First-principles data

* V8CrMo3 in C2/m: MACE-MPA-0 (machine-learned potential) Voigt–Reuss–Hill shear modulus 57.17 GPa, Young's modulus (Voigt–Reuss–Hill average) 158.0 GPa, Hill-averaged Poisson ratio 0.382, longitudinal sound velocity v_l (polycrystalline) 6.356 km/s, transverse elastic wave velocity in the polycrystal 2.776 km/s, Debye temperature derived from elastic moduli 387.8 K
* NbO2 in C2/m: DFT-HSE06 Voigt–Reuss–Hill shear modulus 62.67 GPa, Young's modulus (Voigt–Reuss–Hill average) 168.9 GPa, E − E(I41/a) 40.90 meV per atom, Hill-averaged Poisson ratio 0.348, longitudinal sound velocity v_l (polycrystalline) 7.218 km/s, transverse elastic wave velocity in the polycrystal 3.487 km/s [lab value: NbO2 (tetragonal, I41/a): shear modulus = 97.7 GPa (298 K, Hill average from single-crystal constants, ultrasonic pulse), Poisson's ratio = 0.319 (296 K, Hill average from single-crystal constants, ultrasonic pulse), longitudinal speed of sound = 7.877 km/s (298 K, Hill average from single-crystal constants, ultrasonic pulse), transverse speed of sound = 4.041 km/s (296 K, Hill average from single-crystal constants, ultrasonic pulse)]
* Ru3Ni in P4/mmm, No. 123: PET-OMat-S (machine-learned potential) Voigt–Reuss–Hill shear modulus 141.2 GPa, Young's modulus (Voigt–Reuss–Hill average) 358.8 GPa, elastic constant C11 479.6 GPa, elastic constant C12 110.8 GPa, elastic constant C13 207.2 GPa, elastic constant C33 342.9 GPa
* SrAg2GeS2Se2 in P1, P1 order with 56% unlike pairs: PET-OMAD-S (machine-learned potential) Voigt–Reuss–Hill shear modulus 15.80 GPa, Young's modulus (Voigt–Reuss–Hill average) 42.25 GPa, ω_max(Γ) of the simulation cell 368.3 cm⁻¹, total-energy difference E − E(ordered C2) 1.666 meV per atom, Hill-averaged Poisson ratio 0.337, longitudinal sound velocity v_l (polycrystalline) 3.465 km/s
* Ir7Hg in Fm-3m, No. 225, constrained to the Ir7In lattice: DFT-PBEsol Voigt–Reuss–Hill shear modulus 168.6 GPa, Young's modulus (Voigt–Reuss–Hill average) 435.8 GPa, elastic constant C11 514.4 GPa, elastic constant C12 267.7 GPa, elastic constant C44 207.8 GPa, Hill-averaged Poisson ratio 0.292
* UNiBi2 in P4/nmm, No. 129: PET-OMat-S (machine-learned potential) (remark: not the ground state) Voigt–Reuss–Hill shear modulus 23.79 GPa, Young's modulus (Voigt–Reuss–Hill average) 64.00 GPa, elastic constant C11 106.4 GPa, elastic constant C12 74.10 GPa, elastic constant C13 38.57 GPa, elastic constant C33 108.5 GPa
* Y2PdMn3Sn4 in P-4m2, No. 115: PET-OMat-S (machine-learned potential) Voigt–Reuss–Hill shear modulus 14.19 GPa, Young's modulus (Voigt–Reuss–Hill average) 39.56 GPa, elastic constant C11 71.12 GPa, elastic constant C12 61.86 GPa, elastic constant C13 51.15 GPa, elastic constant C33 87.60 GPa
* Ba2Mg6GaSi2 in Cm, No. 8: SevenNet-l3i5 (machine-learned potential) Voigt–Reuss–Hill shear modulus 16.34 GPa, Young's modulus (Voigt–Reuss–Hill average) 42.54 GPa, Hill-averaged Poisson ratio 0.302, longitudinal sound velocity v_l (polycrystalline) 4.346 km/s, transverse elastic wave velocity in the polycrystal 2.316 km/s, Debye temperature derived from elastic moduli 256.5 K
* Ru3NiAl4 in Cmmm, No. 65: PET-OMat-S (machine-learned potential) Voigt–Reuss–Hill shear modulus 102.7 GPa, Young's modulus (Voigt–Reuss–Hill average) 259.1 GPa, Hill-averaged Poisson ratio 0.262, longitudinal sound velocity v_l (polycrystalline) 6.572 km/s, transverse elastic wave velocity in the polycrystal 3.734 km/s, Debye temperature derived from elastic moduli 522.4 K
* Nb4SiC2P in P-6m2: PET-OMat-S (machine-learned potential) Voigt–Reuss–Hill shear modulus 113.4 GPa, Young's modulus (Voigt–Reuss–Hill average) 285.4 GPa, elastic constant C11 316.6 GPa, elastic constant C12 100.2 GPa, elastic constant C13 161.5 GPa, elastic constant C33 298.9 GPa
* BaIn3 in Pm-3m, No. 221: PET-MAD-S 1.6 (machine-learned potential) Voigt–Reuss–Hill shear modulus 19.26 GPa, Young's modulus (Voigt–Reuss–Hill average) 47.88 GPa, elastic constant C11 50.93 GPa, elastic constant C12 21.15 GPa, elastic constant C44 22.87 GPa, Hill-averaged Poisson ratio 0.243
* GaAlNBi in P3m1, No. 156: PET-MAD-S 1.6 (machine-learned potential) Voigt–Reuss–Hill shear modulus 27.88 GPa, Young's modulus (Voigt–Reuss–Hill average) 73.20 GPa, elastic constant C11 157.3 GPa, elastic constant C12 71.25 GPa, elastic constant C13 11.98 GPa, elastic constant C33 110.2 GPa
* WMo2Ru2 in I4mm, No. 107: PET-OMat-S (machine-learned potential) Voigt–Reuss–Hill shear modulus 66.53 GPa, Young's modulus (Voigt–Reuss–Hill average) 182.5 GPa, elastic constant C11 304.8 GPa, elastic constant C12 236.0 GPa, elastic constant C13 198.3 GPa, elastic constant C33 272.2 GPa
* KNaPH in P3m1, No. 156: PET-OMat-S (machine-learned potential) Voigt–Reuss–Hill shear modulus 7.62 GPa, Young's modulus (Voigt–Reuss–Hill average) 19.70 GPa, elastic constant C11 39.55 GPa, elastic constant C12 17.44 GPa, elastic constant C13 4.65 GPa, elastic constant C33 21.65 GPa
* Ba3Nb2HfO9 in P-3m1, No. 164: SevenNet-0 (machine-learned potential) Voigt–Reuss–Hill shear modulus 73.75 GPa, Young's modulus (Voigt–Reuss–Hill average) 191.2 GPa, elastic constant C11 251.2 GPa, elastic constant C12 105.0 GPa, elastic constant C13 113.2 GPa, elastic constant C33 242.5 GPa
* MoTaNb2W4 in C2/m: PET-OMat-S (machine-learned potential) Voigt–Reuss–Hill shear modulus 85.17 GPa, Young's modulus (Voigt–Reuss–Hill average) 228.9 GPa, Hill-averaged Poisson ratio 0.344, longitudinal sound velocity v_l (polycrystalline) 4.918 km/s, transverse elastic wave velocity in the polycrystal 2.398 km/s, Debye temperature derived from elastic moduli 313.2 K
* Y2ScInAs4 in I-4m2, No. 119: PET-MAD-S 1.6 (machine-learned potential) Voigt–Reuss–Hill shear modulus 38.26 GPa, Young's modulus (Voigt–Reuss–Hill average) 97.84 GPa, elastic constant C11 163.8 GPa, elastic constant C12 30.21 GPa, elastic constant C13 34.06 GPa, elastic constant C33 140.2 GPa
* LaPdGa in P-6m2, No. 187: PET-OMAD-S (machine-learned potential) (remark: doubtful: it relaxed to a cell whose proportions differ from the given one's by over 8%) Voigt–Reuss–Hill shear modulus 12.94 GPa, Young's modulus (Voigt–Reuss–Hill average) 36.67 GPa, elastic constant C11 119.2 GPa, elastic constant C12 105.0 GPa, elastic constant C13 54.17 GPa, elastic constant C33 68.81 GPa
* Mn3B in Pnma: MACE-MPA-0 (machine-learned potential) Voigt–Reuss–Hill shear modulus 120.8 GPa, Young's modulus (Voigt–Reuss–Hill average) 303.4 GPa, Hill-averaged Poisson ratio 0.256, longitudinal sound velocity v_l (polycrystalline) 6.959 km/s, transverse elastic wave velocity in the polycrystal 3.988 km/s, Debye temperature derived from elastic moduli 620.6 K
* Hf3Zr3CoBi2 in P-62m, No. 189: SevenNet-l3i5 (machine-learned potential) Voigt–Reuss–Hill shear modulus 31.81 GPa, Young's modulus (Voigt–Reuss–Hill average) 87.23 GPa, elastic constant C11 160.1 GPa, elastic constant C12 100.2 GPa, elastic constant C13 97.30 GPa, elastic constant C33 121.6 GPa
* Ta8W in I4/mmm: PET-MAD-S 1.6 (machine-learned potential) Voigt–Reuss–Hill shear modulus 40.78 GPa, Young's modulus (Voigt–Reuss–Hill average) 111.8 GPa, elastic constant C11 179.8 GPa, elastic constant C12 126.4 GPa, elastic constant C13 125.2 GPa, elastic constant C33 182.2 GPa
* BaLi2O2 in I41/amd: rigid-ion Morse (force field) Voigt–Reuss–Hill shear modulus 19.64 GPa, Young's modulus (Voigt–Reuss–Hill average) 51.99 GPa, elastic constant C11 88.66 GPa, elastic constant C12 7.18 GPa, elastic constant C13 35.00 GPa, elastic constant C33 133.9 GPa
* Hg3Zn3Se4Te2 in Cm, No. 8: Stillinger-Weber (force field) Voigt–Reuss–Hill shear modulus 22.83 GPa, Young's modulus (Voigt–Reuss–Hill average) 60.56 GPa, Hill-averaged Poisson ratio 0.327, longitudinal sound velocity v_l (polycrystalline) 3.569 km/s, transverse elastic wave velocity in the polycrystal 1.811 km/s, Debye temperature derived from elastic moduli 200.9 K
* TiSn2O6 in P-31m, No. 162, constrained to the ZrSn2O6 lattice: DFT-r2SCAN Voigt–Reuss–Hill shear modulus 95.50 GPa, Young's modulus (Voigt–Reuss–Hill average) 235.6 GPa, elastic constant C11 290.8 GPa, elastic constant C12 116.0 GPa, elastic constant C13 81.99 GPa
* MnAl2SnO6 in R3, No. 146: DFT-PBEsol Voigt–Reuss–Hill shear modulus 97.14 GPa, Young's modulus (Voigt–Reuss–Hill average) 248.8 GPa, elastic constant C11 367.8 GPa, elastic constant C12 158.2 GPa, elastic constant C13 100.1 GPa, elastic constant C33 281.3 GPa
* orthorhombic indium vanadate: DFT-r2SCAN Voigt–Reuss–Hill shear modulus 45.20 GPa, Young's modulus (Voigt–Reuss–Hill average) 115.7 GPa, Hill-averaged Poisson ratio 0.280, longitudinal sound velocity v_l (polycrystalline) 5.613 km/s, transverse elastic wave velocity in the polycrystal 3.104 km/s
* RbCrTeO6 in P312, No. 149: DFT-PBEsol Voigt–Reuss–Hill shear modulus 23.35 GPa, Young's modulus (Voigt–Reuss–Hill average) 61.36 GPa, elastic constant C11 163.9 GPa, elastic constant C12 92.23 GPa, elastic constant C13 18.82 GPa, elastic constant C33 44.53 GPa
* Ba2PbS3 in P-3m1, No. 164: DFT-PBEsol Voigt–Reuss–Hill shear modulus 26.32 GPa, Young's modulus (Voigt–Reuss–Hill average) 67.32 GPa, elastic constant C11 83.53 GPa, elastic constant C12 28.37 GPa, elastic constant C13 39.86 GPa
* Rh8Au in I4/mmm, No. 139: GFN1-xTB (tight binding) Voigt–Reuss–Hill shear modulus 56.66 GPa, Young's modulus (Voigt–Reuss–Hill average) 154.0 GPa, elastic constant C11 255.0 GPa, elastic constant C12 146.9 GPa, elastic constant C13 141.3 GPa, elastic constant C33 267.4 GPa
* MnNi6In in P4/mmm: SevenNet-0 (machine-learned potential) Voigt–Reuss–Hill shear modulus 36.62 GPa, Young's modulus (Voigt–Reuss–Hill average) 99.67 GPa, elastic constant C11 150.0 GPa, elastic constant C12 107.8 GPa, elastic constant C13 103.8 GPa, elastic constant C33 145.2 GPa
* monoclinic cesium tetraiodocadmate in P2_1/m, No. 11: DFT-r2SCAN Voigt–Reuss–Hill shear modulus 3.18 GPa, Young's modulus (Voigt–Reuss–Hill average) 8.38 GPa, Hill-averaged Poisson ratio 0.317, longitudinal sound velocity v_l (polycrystalline) 1.692 km/s, transverse elastic wave velocity in the polycrystal 0.875 km/s
* TaNbW6 in Cmmm: DFT-HSE06 Voigt–Reuss–Hill shear modulus 134.5 GPa, Young's modulus (Voigt–Reuss–Hill average) 350.4 GPa, Hill-averaged Poisson ratio 0.303, longitudinal sound velocity v_l (polycrystalline) 5.198 km/s, transverse elastic wave velocity in the polycrystal 2.764 km/s, Debye temperature derived from elastic moduli 363.1 K